Q: What does RPBE on rescaled r2SCAN geometries give for bromine trapped by the carbon vacancy in WC in No. 187 (remark: not checked against measurements; the small cell strains the interstitial, raising its energy)?
A: The log10 of the vacancy-to-host-atom ratio at which half of the bromine is trapped at 100 °C is -94.7, the log10 of the vacancy-to-host-atom ratio at which half of the bromine is trapped at 400 °C is -52.2 and the log10 of the vacancy-to-host-atom ratio at which half of the bromine is trapped at 800 °C is -32.5.

Q: What does r2SCAN+rVV10 on rescaled r2SCAN geometries give for bromine trapped by the cobalt vacancy in CoAl in No. 221 (remark: not checked against measurements; run without spin, though r2SCAN would give the crystal moments; the small cell strains the interstitial, raising its energy)?
A: The log10 of the vacancy-to-host-atom ratio at which half of the bromine is trapped at 100 °C is -74.5, the log10 of the vacancy-to-host-atom ratio at which half of the bromine is trapped at 400 °C is -41.3 and the log10 of the vacancy-to-host-atom ratio at which half of the bromine is trapped at 800 °C is -25.9.